DFT results

DFT-r2SCAN run on Pb3SnSe4 [Cmmm], Al substituting for Pb (site 1 of 2), 1 in 12 finished: calculated widest band gap in the vicinity of the Fermi level = 0.554 eV, calculated HOMO-LUMO gap = 0.000 eV
PET-OMat-S (machine-learned potential) run on (100)-oriented CaPdBi surface [Pnma], film thickness 11.1 Å finished: E_surf = 0.6 J/m2
DFT-r2SCAN run on SnSe, gallium atom occupying a tin lattice site in a sheet, substitution level 1/18 (remark: doubtful) finished: net spin magnetization integrated over the cell = 1 μ_B
DFT-r2SCAN run on In6GaSn2 [C2/m], neutral gallium-on-indium antisite (next to 9 In and 2 Sn), periodic cell with 27 atoms finished: mean outward relaxation of the nearest neighbours around the defect = -0.069 Å, greatest distance moved by any host atom = 0.106 Å